Calculated properties

Formula  Functional  Remark  Result  measured
SrO2(001) on InGaAs2(100) [zincblende (110)]  r2SCAN+rVV10  -  work of separation 0.59 J/m²; shortest distance across 1.74 Å; interface dipole -0.38 eV  -
Cd(0001) on pseudobrookite-type Ta3N5(011)  r2SCAN+rVV10  this method failed its lab check  work of separation 0.73 J/m²; work of adhesion (at most twice the metal's surface energy) 0.73 J/m²; contact angle 54 degrees  -
HoRh(100) on VN(100)  r2SCAN+rVV10  -  work of separation 2.74 J/m²; shortest distance across 2.37 Å; contact potential 0.27 eV  -
body-centered cubic W(110) on Cu3Al(100)  r2SCAN+rVV10  -  work of separation 4.14 J/m²; shortest distance across 2.49 Å; contact potential 0.14 eV  -
Pnma Ru2Si(100) on P63/mmc Nb4AlC3(0001)  r2SCAN+rVV10  -  work of separation 5.31 J/m²; shortest distance across 2.40 Å; contact potential -0.01 eV  -
Ni3S2(10-11) on AuSn4(010)  r2SCAN+rVV10  -  work of separation 0.87 J/m²; shortest distance across 2.65 Å; contact potential 0.33 eV  -
As2Te3(201) on Ca2ZnN2(001)  r2SCAN+rVV10  -  work of separation 0.48 J/m²; shortest distance across 2.84 Å; interface dipole 2.09 eV  -
Pd(001) on wurtzite-type AlN(11−20)  r2SCAN+rVV10  this method failed its lab check  work of separation 2.45 J/m²; work of adhesion (at most twice the metal's surface energy) 2.45 J/m²; contact angle 80 degrees  -
As2S3(010) on cubic CdS(110)  r2SCAN+rVV10  -  work of separation 0.36 J/m²; shortest distance across 3.07 Å; interface dipole -0.48 eV  -
Fdd2 Au2O3(010) on Pbca PdS2(001)  r2SCAN+rVV10  -  work of separation 1.07 J/m²; shortest distance across 2.38 Å; interface dipole 1.61 eV  -
In2Si2O7(010) on Sb2Te2Se(0001)  r2SCAN+rVV10  -  work of separation 0.51 J/m²; shortest distance across 2.93 Å; interface dipole 0.87 eV  -
F-43m BN(110) on Cmcm Gd3NbO7(010)  r2SCAN+rVV10  -  work of separation 1.37 J/m²; shortest distance across 1.40 Å; interface dipole 0.55 eV  -
Mo3B2(100) on BaNiF6(11-20)  r2SCAN+rVV10  this method failed a lab check: work of separation  work of separation 3.49 J/m²  -
P-3m1 BaMg2Sb2(0001) on R-3 Ba2BiSbO6(0001)  r2SCAN+rVV10  -  work of separation 1.70 J/m²; shortest distance across 1.95 Å; interface dipole 1.28 eV  -
Co(0001) on fluorite-type CoSi2(111)  r2SCAN+rVV10  this method failed its lab check  work of separation 3.84 J/m²; work of adhesion (at most twice the metal's surface energy) 3.84 J/m²; contact angle 59 degrees  -
Sb(0001) on TiSi2(001) (C54 type)  r2SCAN+rVV10  -  work of separation 0.94 J/m²; contact angle 0 degrees; spacing 2.45 Å  -
F-43m InAs(100) on Pm-3m PbTiO3(100)  r2SCAN+rVV10  -  work of separation 0.69 J/m²; shortest distance across 2.27 Å; interface dipole 0.72 eV  -
W(110) on W5Si3(101) (W5Si3 structure)  r2SCAN+rVV10  -  work of separation 5.12 J/m²; work of adhesion (at most twice the metal's surface energy) 5.12 J/m²; contact angle 72 degrees; spacing 1.97 Å  -
MgB4(101) on RbTbSe2(10-14)  r2SCAN+rVV10  -  work of separation 1.39 J/m²; shortest distance across 2.52 Å; interface dipole -0.05 eV  -
Ni3S2(10-11) on Cu(100)  r2SCAN+rVV10  -  work of separation 2.08 J/m²; shortest distance across 2.28 Å; contact potential 0.10 eV  -
Mo(110) on TaN-ended Ta2N(10−11) (ε-Fe2N structure)  r2SCAN+rVV10  -  work of separation 3.71 J/m²; work of adhesion (at most twice the metal's surface energy) 3.71 J/m²; contact angle 84 degrees; spacing 1.67 Å  -
Al6Ge5(10-11) on YTaO4(001)  r2SCAN+rVV10  -  work of separation 1.33 J/m²; shortest distance across 1.82 Å; interface dipole 0.88 eV  -
Al(001) on Al2O3(100) (β-gallia type)  r2SCAN+rVV10  this method failed a lab check: a work of adhesion's change between two substrates  work of separation 0.31 J/m²; work of adhesion (at most twice the metal's surface energy) 0.31 J/m²; contact angle 138 degrees  Al on Al2O3: work of adhesion = 0.95 J/m² (liquid metal, at metal's melting point)
stack of two SnPO3F monolayers  r2SCAN+rVV10  -  work of separation 0.314 J/m²; shear stiffness 43.8 GPa/nm; gap between the layers' outermost nuclei 1.763 Å  -